Simulation summary

According to DFT-PBE, BaTaInSi2 [Cmmm] (on the lattice of BaHfInSi2) has a mean nearest-neighbor separation of 2.765 Å and a mean distance between the tantalum site and the 6 closest atoms of 2.742 Å.

At the DFT-r2SCAN level, ordered Hf0.5Ti0.5VSi4 [Cm] (in the unit cell of HfZr2TiSi8) shows a mean nearest-neighbor separation of 2.557 Å and a mean distance between the vanadium site and the 10 closest atoms of 2.749 Å.

According to r²SCAN+D3(BJ), TiSn2SSe5 [P3m1] (uniaxial [11-20] strain of +1.5%) (remark: doubtful: the cells may differ in a second way, such as a distortion that only some of them made, so their differences needn't come from the stated change) has a mean nearest-neighbor separation of 2.622 Å and a minimum first-shell coordination distance d_min of Se of 2.572 Å.

According to DFT-PBE, CuPt-ordered GaAs0.5Sb0.5 [R3m] (in the unit cell of Al2AsSb) has a mean nearest-neighbor separation of 2.542 Å and a mean distance between the gallium site and the 4 closest atoms of 2.594 Å.

At the DFT-PBEsol level, scandium fluoride (ScF3) [P-3m1] (remark: doubtful) shows a mean nearest-neighbor separation of 2.098 Å, an a of 3.695 Å, a lattice constant c of 4.030 Å and a mean distance between the scandium site and the 8 closest atoms of 2.140 Å.

According to PBE+D3(BJ), CuAlCl2Br2 [Cm] (in the unit cell of CuGaCl2Br2) (remark: doubtful) has a mean nearest-neighbor separation of 2.393 Å.

At the DFT-PBEsol level, NiCu intermetallic [P-6m2] (in the unit cell of NiPt) shows a mean nearest-neighbor separation of 2.603 Å and a mean distance between the copper site and the 12 closest atoms of 2.644 Å.

According to DFT-PBE, a sheet of InGaTe2 has a mean nearest-neighbor separation of 2.682 Å, a thickness t measured between outermost atomic centres of 5.352 Å, an a of 4.253 Å, a unit-cell edge length b of 7.386 Å and a mean distance between the tellurium site and the 3 closest atoms of 2.798 Å.